Simulation summary

With HSE06, we obtain for ordered AgGaSe₁.₅S₀.₅ (space group C2) a magnetic moment of 0.00 μB per atom.
Calculations on AlGeTe (space group R3̄m) with r2SCAN+D4 yield a formation energy of -0.33 eV per atom.
Calculations on As₂ClGa₃S (space group Pmn2₁) with vdW-DF3-opt2 yield a density of 4.21 g/cm³.
Calculations on KTe₆Th₂ (space group Amm2) with GGA-PBEsol yield a rise of pressure for each kelvin at fixed volume and 300 K by PBEsol of 1.42 MPa/K and an adiabatic warming under pressure at 300 K by PBEsol of 13.7 K/GPa.
Calculations on B₃C₃Sr clathrate with r²SCAN yield a formation energy of 0.03 eV per atom.
Calculations on akimotoite (magnesium metasilicate) with r²SCAN yield a density of 3.81 g/cm³, an energy above competing phases of 109 meV/atom and a cohesive energy of 5.94 eV/atom. In experiments on it, the density is 3.82 g/cm³ (ilmenite, single crystal).
Calculations on BPd₆Te₂ (space group P6̄2m) with GGA-PBE yield a volume of 16.3 Å³ per atom.
With r²SCAN, we obtain for TiTe (space group P63/mmc) a formation energy of -0.76 eV per atom.